Simulation summary

Task: estimate the r²SCAN+rVV10 result for the reaction 1/2 H2(g) → H(surface) on initially bare CoSi2(111), ending in a Si-Co-Si trilayer, after adsorbing 12.8 H per nm² (1.10 nm² cell) (remark: not checked against measurements).
Answer: mean reaction energy (from zero up to this coverage) -0.44 eV and mean reaction energy (from 8.2 per nm² up to this coverage) -0.22 eV

Q: What does HSE06 on r²SCAN geometries give for an O atom (bonded to 1 In, 1 Ga and 1 Zn; 2.72 Å from the defect) at an O vacancy (charge +2; the missing O was bonded to 2 In and 2 Zn; nearest metals In at 2.4 Å, Zn at 2.4 Å, In at 2.4 Å, Zn at 2.5 Å and Zn at 3.2 Å) in melt-quenched amorphous InGaZnO4 (quench rate 270 K/ps) (remark: such values missed their lab check; a learned potential made the glass)?
A: The quadrupole coupling C_Q of ¹⁷O is 4.87 MHz.

Q: What does r²SCAN + T-matrix and Boltzmann transport give for N on O's site in α-Al2O3 in R-3c (charge -1, no free-carrier scattering, 1e20 defects/cm³, averaged over directions) (remark: this method missed its lab check on dopants that give free carriers; the defect's scattering is probably a little low)?
A: The lattice thermal conductivity at 300 K (free paths limited by boundaries to 20 nm) is 12.7 W/(m K), the lattice thermal conductivity at 300 K (free paths limited by boundaries to 100 nm) is 21.6 W/(m K) and the lattice thermal conductivity at 300 K (free paths limited by boundaries to 1000 nm) is 32.2 W/(m K).

Q: What does rev-vdW-DF2 give for CH3O adsorbed on the Al-terminated θ-CuAl2(001) surface (remark: this method missed its lab check)?
A: The formation energy (against CH4(g), H2O(g) and H2(g)) is -0.45 eV.

Q: What does transition-state theory on rev-vdW-DF2//r²SCAN+rVV10 give for tetrakis(dimethylamido)hafnium adsorbed on a full inhibitor layer of pivalic acid (bound by tBuCOOH → C5H9O2* + ½ H2; 3.4 per nm²) on bare Cu(111) (1.48 nm² cell, gas at 10 Pa) (remark: not checked against measurements; with estimated vibrations)?
A: The log10 of the equilibrium fractional coverage by the intact molecule, ignoring reactions (250 °C) is -11.1.

Task: estimate the r²SCAN on PBEsol geometries result for interstitial S at the 1/2⟨110⟩ 60° dislocation in Rh in Fm-3m (Burgers vector 1/2⟨110⟩, line along ⟨110⟩, glide plane (111), one defect per 8.0 Å of line) (remark: this method missed its lab check in other metals).
Answer: binding energy to the dislocation (positive if they attract) 2.03 eV

Task: estimate the hybrid DFT (HSE06) result for interstitial C in monoclinic ZrO2 in P21/c (charge -1, spin 1/2, about C1 symmetry, nucleus: O with 3 Zr at 2.06 to 2.10 Å, 3.58 Å from the atom with the most spin) (remark: this charge is never the stable one).
Answer: net p spin on the atom (in its PAW sphere) 0.013 electrons

Q: What does r²SCAN+rVV10 give for a 4-atom W cluster on TiN(111) terminated by a complete NH layer at the positions of the next N layer (lowest-energy flat-lying configuration) (remark: an idealized termination)?
A: The shortest W-W distance within the cluster is 2.33 Å, the shortest distance to a surface N atom is 2.00 Å, the net Bader charge on the cluster is 1.56 e, the net Hirshfeld spin moment on the cluster is 0.7 μB and the adhesion energy against the free cluster frozen in this shape (positive if bound) is 4.17 eV.